First-principles data

PET-MAD-S 1.6 (machine-learned potential) predicts that scandium-site magnesium (Mg$_{Sc}$) in hexagonal ScOs$_{2}$ [P6$_{3}$/mmc] (substituted fraction x = 1/12) has a substitution energy of 1.56 eV. DFT-LDA predicts that magnesium-site zinc (Zn$_{Mg}$) (site 1 of 2) in tetragonal Mg$_{2}$SnSiN$_{4}$ [I$\bar{4}$] (substituted fraction x = 1/8) (remark: doubtful: it includes the strain energy of another functional's geometry) has a substitution energy of 1.46 eV. DFT (PBE) predicts that nitrogen-site silicon (Si$_{N}$) in tetragonal scandium(III) nitride [I4/mmm] (1-in-16 doping, with -3% equibiaxial strain parallel to (001)) has a substitution energy of 7.96 eV. r2SCAN meta-GGA predicts that barium-site yttrium (Y$_{Ba}$) in hexagonal Ba$_{3}$Ac [P6$_{3}$/mmc] (substituted fraction x = 1/18) has a substitution energy of 0.44 eV. SevenNet-l3i5 (machine-learned potential) gives oxygen-site phosphorus (P$_{O}$) (site 1 of 3) in orthorhombic KLaTa$_{2}$O$_{6}$ [Cmmm] (substituted fraction x = 1/18) a substitution energy of 4.45 eV. optB88-vdW gives niobium-site tungsten (W$_{Nb}$) in hexagonal NbMoS$_{4}$ [P$\bar{6}$m2] (1-in-4 doping, with +3% equibiaxial strain parallel to (0001)) (remark: doubtful: it includes the strain energy of another functional's geometry) a substitution energy of 0.84 eV. DFT (PBE) predicts that hafnium-site molybdenum (Mo$_{Hf}$) in tetragonal HfZr$_{2}$CN$_{2}$ [I4mm] (substituted fraction x = 1/5) has a substitution energy of 2.89 eV. PBE+D3(BJ) predicts that selenium-site chlorine (Cl$_{Se}$) (site 1 of 3) in trigonal Hf$_{2}$TiS$_{3}$Se$_{3}$ [P3m1] (substituted fraction x = 1/12) has a substitution energy of -0.90 eV. PBE+D3(BJ) gives carbon-site boron (B$_{C}$) in tetragonal carborundum [I4/mmm] (1-in-16 doping, with +2% equibiaxial strain parallel to (001)) a substitution energy of 0.83 eV. r2SCAN meta-GGA predicts that titanium-site scandium (Sc$_{Ti}$) (site 2 of 2) in orthorhombic ordered TiSi$_{0.75}$Ge$_{0.25}$ [Fmmm] (substituted fraction x = 1/16) has a substitution energy of 0.18 eV. DFT (PBE) gives sulfur-site bromine (Br$_{S}$) (site 4 of 4) in 8H-zinc monosulfide (substituted fraction x = 1/24) (remark: doubtful: it includes the strain energy of another functional's geometry) a substitution energy of 2.03 eV. r2SCAN meta-GGA gives cadmium-site aluminum (Al$_{Cd}$) in trigonal CdHgSeTe [P3m1] (substituted fraction x = 1/9) a substitution energy of -0.15 eV.